gaseous HfCl4(NCMe)⁻, doublet, rearranged, anion of: (acetonitrile)tetrachlorohafnium by ωB97X-D3(BJ) => shortest Hf-Cl distance 2.387 Å, Hf-N distance 2.288 Å